First-principles data

r2SCAN meta-GGA predicts that a platinum dopant on a gold site (next to 9 Au and 3 Zn) in Au3Zn (R-3m, no. 166) (3.7% Pt doping) has a c lattice constant of 26.78 Å, an average bond length at the dopant site (12 nearest neighbors) of 2.855 Å and a ΔV_atom/V_atom of -0.329 %.

GGA-PBEsol gives a cadmium dopant on a palladium site (site 2 of 4) in Pd9NiSn2 (P4/mmm, no. 123) (5.56% Cd doping) a c lattice constant of 11.89 Å and an average bond length at the dopant site (12 nearest neighbors) of 2.848 Å.

r2SCAN meta-GGA predicts that a cadmium dopant on a copper site in CuSbF6 (P-31c, no. 163) (substitution level 1/6) has a c lattice constant of 9.818 Å, an average bond length at the dopant site (6 nearest neighbors) of 2.228 Å and a ΔV_atom/V_atom of 2.046 %.

r2SCAN meta-GGA predicts that a zinc dopant on a nickel site (site 3 of 5) in Ni12Sn3Bi (P4/mmm, no. 123) (8.33% Zn doping) (remark: doubtful) has a c lattice constant of 14.72 Å.

r2SCAN meta-GGA gives Zr substituting for La in La2Cu2O5 (P42/m) (1 in 8) a c lattice constant of 5.559 Å and a ΔV_atom/V_atom of -1.874 %.

HSE06 hybrid DFT predicts that an aluminum dopant on a zinc site in ZnBi2MnO6 (R3, no. 146) (substitution level 1/4) has a c lattice constant of 13.99 Å, an average bond length at the dopant site (6 nearest neighbors) of 1.970 Å and a ΔV_atom/V_atom of 2.153 %.

r2SCAN meta-GGA predicts that Ce5Fe2B6 (R-3m, no. 166) (remark: doubtful: this method may have relaxed the cell to another structure than the given one) has a c lattice constant of 20.91 Å.

r2SCAN+D3(BJ) predicts that an indium dopant on a vanadium site in HfVS4 (P-3m1, no. 164) (substitution level 1/6) (remark: doubtful) has a c lattice constant of 22.74 Å.